Computed values

HSE06 gives tetragonal ZnAc₂O₄ (I4/mmm, #139) a C33 of 243.8 GPa, a C44 of 69.44 GPa, a VRH Poisson's ratio of 0.295, a longitudinal sound speed in the polycrystalline material of 5.037 km/s, a polycrystalline shear wave velocity of 2.716 km/s and a θ_D from elastic constants of 367.7 K.
PBEsol gives tetragonal CaCu₃Ge (P4mm, #99) a C33 of 147.8 GPa, a C44 of 38.80 GPa, a Drude plasma energy ħω_p averaged over directions of 6.316 eV, an ω_p (basal plane) of 5.596 eV, a ħω_p,c of 7.551 eV and a direction-averaged ρλ of 9.811 10⁻¹⁶ Ω m².
PBEsol gives rhombohedral CaAu₄P₂ (R3̄m, #166) a C33 of 100.9 GPa, a C44 of 17.66 GPa, a VRH Poisson's ratio of 0.417, a longitudinal sound speed in the polycrystalline material of 3.128 km/s, a polycrystalline shear wave velocity of 1.180 km/s and a θ_D from elastic constants of 151.2 K.
BLYP+D3 predicts that tetragonal Rb₂Cs₂OBr₂ (I4/mmm, #139) has a C33 of 30.52 GPa, a C44 of 5.17 GPa, a VRH Poisson's ratio of 0.298, a longitudinal sound speed in the polycrystalline material of 2.880 km/s, a polycrystalline shear wave velocity of 1.546 km/s and a θ_D from elastic constants of 147.8 K.
PBEsol predicts that rhombohedral Si₅Ge₃Sn₂ (R3m, #160) has a C33 of 149.1 GPa, a C44 of 39.21 GPa, a VRH Poisson's ratio of 0.256, an empirically predicted hardness H_V of 6.100 GPa, a longitudinal sound speed in the polycrystalline material of 5.405 km/s and a polycrystalline shear wave velocity of 3.095 km/s.
PBEsol gives rhombohedral HfNb₄ (R3̄m, #166) a C33 of 226.9 GPa, a C44 of 46.90 GPa, a VRH Poisson's ratio of 0.381, a longitudinal sound speed in the polycrystalline material of 4.670 km/s, a polycrystalline shear wave velocity of 2.051 km/s and a θ_D from elastic constants of 262.2 K.
PBEsol gives tetragonal Sc₄In₂O (I4/mmm, #139) a C33 of 147.9 GPa, a C44 of 13.81 GPa, a VRH Poisson's ratio of 0.319, a longitudinal sound speed in the polycrystalline material of 5.062 km/s, a polycrystalline shear wave velocity of 2.611 km/s and a θ_D from elastic constants of 321.4 K.
HSE06 gives SrRu2GeAs (I4mm) a C33 of 101.7 GPa, a C44 of 57.38 GPa, a VRH Poisson's ratio of 0.200, a longitudinal sound speed in the polycrystalline material of 4.802 km/s, a polycrystalline shear wave velocity of 2.942 km/s and a θ_D from elastic constants of 362.4 K.
PBEsol predicts that hexagonal ZrPdGe (P6̄2m, #189) has a C33 of 224.1 GPa, a C44 of 99.78 GPa, a VRH Poisson's ratio of 0.314, a longitudinal sound speed in the polycrystalline material of 5.380 km/s, a polycrystalline shear wave velocity of 2.802 km/s and a θ_D from elastic constants of 364.5 K.
PBEsol predicts that Bi3O4Br (P4/mmm) has a C33 of 74.70 GPa, a C44 of 24.14 GPa, a VRH Poisson's ratio of 0.279, a longitudinal sound speed in the polycrystalline material of 3.558 km/s, a polycrystalline shear wave velocity of 1.969 km/s and a θ_D from elastic constants of 250.2 K.
PBEsol gives SrRh3Zn2 (P6/mmm) a C33 of 246.7 GPa, a C44 of 63.12 GPa, a Drude plasma energy ħω_p averaged over directions of 3.457 eV, an ω_p (basal plane) of 3.341 eV, a ħω_p,c of 3.677 eV and a direction-averaged ρλ of 13.63 10⁻¹⁶ Ω m².
HISS gives Ti3Mo2 (R-3m) a C33 of 337.9 GPa, a C44 of 74.35 GPa, a VRH Poisson's ratio of 0.323, a longitudinal sound speed in the polycrystalline material of 6.297 km/s, a polycrystalline shear wave velocity of 3.217 km/s and a θ_D from elastic constants of 424.8 K. In the lab, Ti0.6Mo0.4 (alloy, bcc (β), Im-3m) shows a Debye temperature of 365 K (calorimetric, low-temperature specific heat).
PBEsol gives tetragonal WMoVCrC₂ (P4mm, #99) a C33 of 555.4 GPa, a C44 of 145.8 GPa, a VRH Poisson's ratio of 0.253, a longitudinal sound speed in the polycrystalline material of 7.411 km/s, a polycrystalline shear wave velocity of 4.259 km/s and a θ_D from elastic constants of 635.8 K.
HSE06 predicts that tetragonal Ba₂CuO₂F₂ (I4/mmm, #139) has a C33 of 133.2 GPa, a C44 of 25.80 GPa, a VRH Poisson's ratio of 0.300, a longitudinal sound speed in the polycrystalline material of 4.738 km/s, a polycrystalline shear wave velocity of 2.532 km/s and a θ_D from elastic constants of 333.8 K.
LDA gives tetragonal CdMg₂S₃ (I4̄m2, #119) a C33 of 73.84 GPa, a C44 of 28.08 GPa, a VRH Poisson's ratio of 0.368, a longitudinal sound speed in the polycrystalline material of 5.284 km/s, a polycrystalline shear wave velocity of 2.417 km/s and a θ_D from elastic constants of 287.5 K.
PBEsol predicts that YAu2Ge2 (I4/mmm) has a C33 of 162.2 GPa, a C44 of 36.75 GPa, a VRH Poisson's ratio of 0.383, a longitudinal sound speed in the polycrystalline material of 3.678 km/s, a polycrystalline shear wave velocity of 1.601 km/s and a θ_D from elastic constants of 200.5 K.
HSE06 gives rhombohedral SrC₆ (R3̄m, #166) a C33 of 94.69 GPa, a C44 of 18.46 GPa and a VRH Poisson's ratio of 0.227.
PBEsol gives tetragonal La₄N₃ (I4/mmm, #139) a C33 of 189.3 GPa, a C44 of 51.44 GPa, a VRH Poisson's ratio of 0.254, a longitudinal sound speed in the polycrystalline material of 5.000 km/s, a polycrystalline shear wave velocity of 2.873 km/s and a θ_D from elastic constants of 348.0 K.
PBEsol gives CaYSb (P4/nmm) a C33 of 106.0 GPa, a C44 of 27.66 GPa, a Drude plasma energy ħω_p averaged over directions of 1.877 eV, an ω_p (basal plane) of 1.927 eV, a direction-averaged ρλ of 31.02 10⁻¹⁶ Ω m² and a basal-plane resistivity scaling figure of merit (ρ_0λ) of 29.28 10⁻¹⁶ Ω m².
PBEsol gives trigonal Ag₂HfP₂ (P3̄m1, #164) a C33 of 155.3 GPa, a C44 of 69.65 GPa, a VRH Poisson's ratio of 0.312, a longitudinal sound speed in the polycrystalline material of 4.712 km/s, a polycrystalline shear wave velocity of 2.463 km/s and a θ_D from elastic constants of 315.1 K.
PBEsol gives tetragonal Cd₂GeS₄ (I4̄, #82) a C33 of 41.83 GPa, a C44 of 22.40 GPa, a VRH Poisson's ratio of 0.273, a longitudinal sound speed in the polycrystalline material of 3.705 km/s, a polycrystalline shear wave velocity of 2.070 km/s and a θ_D from elastic constants of 241.2 K.
PBEsol predicts that trigonal Ti₃MoAl₂ (P3̄m1, #164) has a C33 of 275.4 GPa, a C44 of 67.03 GPa, a VRH Poisson's ratio of 0.294, a longitudinal sound speed in the polycrystalline material of 6.794 km/s, a polycrystalline shear wave velocity of 3.671 km/s and a θ_D from elastic constants of 487.9 K.
HSE06 predicts that tetragonal MgCo₂P₂ (I4/mmm, #139) has a C33 of 350.5 GPa, a C44 of 75.76 GPa, a VRH Poisson's ratio of 0.286, a longitudinal sound speed in the polycrystalline material of 7.386 km/s, a polycrystalline shear wave velocity of 4.043 km/s and a θ_D from elastic constants of 581.7 K.
PBEsol predicts that tetragonal GaB₄P₄Sb (I4̄, #82) has a C33 of 250.7 GPa, a C44 of 133.8 GPa, a VRH Poisson's ratio of 0.175, an empirically predicted hardness H_V of 16.84 GPa, a longitudinal sound speed in the polycrystalline material of 8.184 km/s and a polycrystalline shear wave velocity of 5.136 km/s.
PBEsol predicts that RuIr2CuAl4 (P4mm) has a C33 of 273.6 GPa, a C44 of 128.6 GPa, a VRH Poisson's ratio of 0.271, a longitudinal sound speed in the polycrystalline material of 5.816 km/s, a polycrystalline shear wave velocity of 3.258 km/s and a θ_D from elastic constants of 457.0 K.
r2SCAN gives hexagonal MoAl₅ (P6₃22, #182) a C33 of 301.4 GPa, a C44 of 115.5 GPa, a VRH Poisson's ratio of 0.186, a longitudinal sound speed in the polycrystalline material of 8.077 km/s, a polycrystalline shear wave velocity of 5.018 km/s and a θ_D from elastic constants of 666.2 K.
r2SCAN+D3(BJ) gives ReMo3S4Se2Te2 (P3m1) a C33 of 52.35 GPa, a C44 of 16.92 GPa and a VRH Poisson's ratio of 0.264.
HSE06 gives ScTa3Ag4 (I4mm) a C33 of 171.5 GPa, a C44 of 90.44 GPa, a VRH Poisson's ratio of 0.341, a longitudinal sound speed in the polycrystalline material of 4.084 km/s, a polycrystalline shear wave velocity of 2.007 km/s and a θ_D from elastic constants of 255.9 K.
PBEsol predicts that La2Zn2I (P-6m2) has a C33 of 70.61 GPa, a C44 of 35.51 GPa, a Drude plasma energy ħω_p averaged over directions of 2.949 eV, an ω_p (basal plane) of 2.681 eV, a ħω_p,c of 3.422 eV and a direction-averaged ρλ of 18.31 10⁻¹⁶ Ω m².
PBEsol gives Hg2AlBiO6 (R3) a C33 of 126.8 GPa, a C44 of 2.14 GPa and a VRH Poisson's ratio of 0.425.
PBEsol predicts that tetragonal Sc₃HgGa₂ (P4/mmm, #123) has a C33 of 100.7 GPa, a C44 of 69.08 GPa, a VRH Poisson's ratio of 0.314, a longitudinal sound speed in the polycrystalline material of 4.430 km/s, a polycrystalline shear wave velocity of 2.308 km/s and a θ_D from elastic constants of 287.9 K.
PBEsol gives tetragonal Cu₂Rh₃Al₅ (P4/mmm, #123) a C33 of 235.5 GPa, a C44 of 117.4 GPa, a VRH Poisson's ratio of 0.283, a longitudinal sound speed in the polycrystalline material of 6.371 km/s, a polycrystalline shear wave velocity of 3.507 km/s and a θ_D from elastic constants of 494.3 K.